Calculated properties

amorphous InGaZnO4 of low density (5.53 g/cm³), O atom (bonded to 1 In, 1 Ga and 1 Zn; 3.53 Å from the defect) at interstitial H (charge -1; as H on metal; nearest metals Zn at 1.7 Å, Zn at 1.9 Å, Zn at 2.1 Å, Ga at 2.7 Å and Zn at 2.7 Å)
functional: LAK on r2SCAN geometries
remark: such values missed their lab check; a learned potential made the glass; usually not the lowest form at this charge
¹⁷O C_Q: 4.07 MHz

amorphous SiO2 surface bearing 4.1 OH groups per nm², reaction Mo(CO)6 → Mo(CO)5* + CO, 1.45 nm² surface unit cell, gas-phase pressure of 10 Pa
functional: transition-state theory on r2SCAN+rVV10
remark: this method missed its lab check on sticking probabilities; one patch of a glass that a learned potential made; the slab has a lower form
log10 of the net rate per site in s⁻¹ at 150 °C, for this reaction in the absence of competing ones: -5.7
log10 of the net rate per site in s⁻¹ at 250 °C, for this reaction in the absence of competing ones: -4.7
log10 of the net rate per site in s⁻¹ at 350 °C, for this reaction in the absence of competing ones: -4.0
log10 of the net rate per site in s⁻¹ at 450 °C, for this reaction in the absence of competing ones: -3.5

CCHCHCHC* → CHCHCHC* + C* on O/Ru(0001) (O precoverage = 9.8 nm⁻²), cell cross-section 1.02 nm^2
functional: r2SCAN+rVV10//rev-vdW-DF2
remark: not checked against measurements
ΔrE for separately adsorbed species: 1.40 eV

monoclinic HfO2 (P2_1/c), nearest-neighbor V_O–Ti_Hf pair, charge 0, spin 1, on the O site with 3 Hf at a mean 2.08 Å, about C1 symmetry, nucleus: Hf with 6 O at 2.03 to 2.16 Å, 4.08 Å from the atom with the most spin
functional: r2SCAN on HSE06 geometries
atomic spin population (Voronoi partitioning): 0.141 electrons

bcc Mo Σ13 (510)[001] symmetric tilt grain boundary containing Pd, replacing molybdenum 3.0 Å from the grain-boundary plane, one solute atom for every 0.76 nm²
functional: r²SCAN
remark: this method missed its lab check
impurity segregation energy with respect to the substitutional position in bulk Mo (negative = attractive): -0.33 eV

the gas-phase dissociative ionization e⁻ + GaBrI → GaI⁺ + Br + 2 e⁻
functional: r2SCAN-D4//ωB97X-D3(BJ)
remark: not checked against measurements
0 K thermochemical threshold energy: 10.96 eV

the reaction Al(CH3)I2* → Al(CH3)I* + I* on Al-terminated θ-CuAl2(001)
functional: harmonic transition-state theory on r2SCAN+rVV10//rev-vdW-DF2
remark: the same calculation in rev-vdW-DF2 missed its lab check on barriers
log10(kf/s⁻¹) at 200 °C: 10.3
log10(kf/s⁻¹) at 300 °C: 10.8
log10(kf/s⁻¹) at 400 °C: 11.1
log10 kb (s⁻¹ per site, unit coverages) at 300 °C: 9.5
log10 of the fraction of gas-phase collisions with the surface that lead to reaction at 300 °C: 0.0

H-passivated Si(100)-(2×1), each dimer atom bonded to one H, reaction Si-H* + MgCp2 → Si-Mg(C5H5)* + CpH (ligand exchange on a hydrogen-ended surface), periodic surface cell, 1.18 nm²
functional: rev-vdW-DF2//r2SCAN+rVV10
remark: not checked against measurements
adsorption energy prior to reaction, negative for binding: -0.47 eV
overall reaction energy, from separated reactants to separated products: 0.51 eV
E(adsorbed products) − E(separated reactants), before desorption: 0.18 eV
desorption energy E_des (gaseous product): 0.33 eV

SiMe3Cl adsorbed on θ-TaN(0001), with a full layer of NH in the places of the next N, molecular adsorption, coverage 1.12 nm⁻²
functional: r2SCAN+rVV10
remark: not checked against measurements; an idealized termination
adsorption energy E_ads (negative = exothermic): -0.49 eV